Computed values

NH2-treated Ga dangling bond (N3 back-bonded) near the SiO2/GaN interface on the polar faces, in the GaN, 0.7 Å away from interface 1 with SiO2, gallium face (0001) by HISS (remark: one site in one model; the site was built around H, so may be tight; a lower structure may be missing; the passivant also bonds to other atoms; its depth differs with its charge; not checked against measurements) -> passivation reaction energy (exothermic negative), exchanging atoms with N2 and H2 gas molecules, Fermi level at mid-gap of GaN -1.39 eV, reaction energy for defect + NH3 → passivated defect + 1/2 H2 (negative if exothermic), Fermi level at midgap of GaN -0.16 eV
regular Si-Si bond with added NH near the interface of Si4O5N2 on Si(001), 0.1 angstroms inside the Si4O5N2 (amorphous) from interface 2 by DFT (r2SCAN) (remark: one site in one model; a lower state of another sort isn't counted; a lower structure may be missing; the passivant doesn't stay bonded at the defect; the defect moves or rebonds away from this site; not checked against measurements) -> passivation energy relative to molecular N2 and H2, EF at Si mid-gap, negative when exothermic -1.37 eV, reaction energy of passivation by NH3 with H2 released (negative if exothermic), EF at mid-gap of Si -0.38 eV
O vacancy with added NH near the interface of amorphous HfO2 on amorphous In2O3, 2.4 angstroms inside the In2O3 (amorphous) from interface 1 by hybrid DFT (HSE06) (remark: one site in one model; a lower structure may be missing; the passivant doesn't stay bonded at the defect; the defect moves or rebonds away from this site; includes a wider rearrangement of the stack; not checked against measurements) -> ΔE of passivation exchanging atoms with molecular N2 and H2 (negative means exothermic), EF = midgap of amorphous In2O3 0.18 eV, reaction energy of defect + NH3 → passivated defect + H2 (negative if exothermic), Fermi level at mid-gap of amorphous In2O3 1.29 eV